Calculated properties

Task: estimate the RPBE result for B GB diffusion, Σ13 (510)[001] symmetric tilt boundary in bcc Mo (remark: the same calculation in r2SCAN missed its lab check).
Answer: energy penalty for substitutional occupancy by B relative to its most stable state there 1.80 eV and energy of B in the interstitial position above its ground-state configuration there 0.00 eV